DFT results

formula	system	theory	remark	vertical level above valence band of 4H-SiC (charge -1 to -2) [eV]	relaxation energy after the vertical transition (charge -1 to -2) [eV]	vertical level above valence band of 4H-SiC (charge -2 to -1) [eV]	relaxation energy after the vertical transition (charge -2 to -1) [eV]	mass-weighted displacement ΔQ between the charge states (-1/-2) [amu^½ Å]
interstitial C near the interfaces of SiO<sub>2</sub> on 4H-SiC(0001) and (000-1)	6.1 Å into the 4H-SiC from interface 2, the C face, (000-1), of 4H-SiC against SiO2, bonded to 1 C + 2 Si at charge +2, bonded to 4 Si at charge -2	HSE06	one site in one model; a lower state of another sort isn't counted; the defect moves or rebonds away from this site; this method missed its lab check; includes rebonding	3.64	0.95	2.15	0.54	12.7